Calculated properties

compound & functional & remark & result \\
\hline
a-Sc$_{0.5}$Si$_{0.5}$O$_{1.07}$N$_{0.46}$ on top of AlGaAs$_{2}$ & r²SCAN & a learned potential made the glass; this method failed its lab check & density of the dielectric 3.062 g/cc; optical dielectric constant of the insulator 3.646 \\
a-Sn$_{0.8}$Hf$_{0.2}$O$_{1.22}$N$_{0.52}$ on top of GaN & r²SCAN & a learned potential made the glass & density of the dielectric 6.525 g/cc \\